Computed values

BaCa5Te6 in C2/m by r²SCAN+rVV10 => stiffness matrix element C11 71.0 GPa, stiffness matrix element C12 20.5 GPa, stiffness matrix element C13 27.4 GPa, stiffness matrix element C22 70.8 GPa, stiffness matrix element C23 27.2 GPa, stiffness matrix element C33 64.0 GPa
Ba3CuO9Ru2 in P2_1/m by r2SCAN => calculated derivative of the smallest direct gap with respect to ln V -0.17 eV, d ln μ/d ln V of the magnetic moment μ 0.14, bulk modulus 108 GPa
CoCuPt2 in R-3m by r2SCAN => stiffness matrix element C11 384 GPa, stiffness matrix element C12 146 GPa, stiffness matrix element C13 140 GPa, stiffness matrix element C33 361 GPa, stiffness matrix element C44 61.6 GPa, stiffness matrix element C14 25.2 GPa
Br8CsGa2Tl in R-3 by HSE06 => calculated minimum vertical gap between the valence and conduction bands 4.54 eV, calculated Eg^SOC 4.26 eV, calculated minimum direct band gap with spin-orbit coupling 4.41 eV
GaMnRh6 in P4/mmm by r2SCAN => mean atoms-in-molecules (AIM) charge on Mn 0.91 e, mean atoms-in-molecules (AIM) charge on Rh -0.27 e, mean atoms-in-molecules (AIM) charge on Ga 0.70 e
RuOF2 in P21 by r2SCAN => mh* along b 1.8 m₀, effective mass of holes in a direction inclined at 22° to [101] 11 m₀
Nd3Pd6Sb5 in Pmmn by r2SCAN => DOS at the Fermi level 0.42 per eV per atom
Cu3Ga2Pt4 in C2/m by r2SCAN => average interband ε₂ between 800 and 2500 nm 31
Br2ClNY2 in C2/m by r²SCAN+rVV10 => energy spacing of the two uppermost valence bands 0.39 eV
DyIrSi in Pnma by r2SCAN (remark: metallic, and in good metals electrons carry most of the heat) => B/G 1.98, compressional wave velocity 4.67 km/s, transverse sound velocity 2.57 km/s, Debye sound velocity vD 2.86 km/s, Debye characteristic temperature 326 K, glass limit of κ_lat 0.80 W/(m·K)
IrTe2 in P-3m1 by r²SCAN+rVV10 => modulus of elasticity in shear 26.5 GPa, Young's modulus E 69.8 GPa, Poisson's ratio σ 0.32, ρ_calc 10.2 g/cm3, bulk modulus 57.3 GPa, elastic anisotropy (universal index) 1.1; vs observed: density 10.3 g/cm³ (X-ray density), bulk modulus 126 GPa
TiPtSi in P21/m by r2SCAN => formation enthalpy -1.05 eV per atom
Pd9ScTi2 in P4/mmm by r2SCAN => incompressibility 184 GPa
As2AuNd in Pnma by r2SCAN => perceptual lightness L* 76, redness (a*) -2, CIELAB b* 1, CIELAB chroma 2
CsGdSSe in P-6m2 by r²SCAN+rVV10 => distance to the convex hull 4 meV/atom, cohesive energy Ec 4.78 eV per atom, ρ_calc 5.40 g/cm3
Na3O8RuTl3 in C2/m by r2SCAN => N(EF) including spin-orbit coupling 0.06 per eV per atom